Simulation summary

We ran rev-vdW-DF2 on ordered MoS₁.₅Se₀.₅ [#31] and found that its energy relative to the Pmm2 ordering is -2.798 meV/atom.

When TiZrBa₂O₆ [#123] (+3% strain along [001], no Poisson relaxation) is calculated with r²SCAN+rVV10 (remark: doubtful), the average electron effective mass is 0.74 m_0.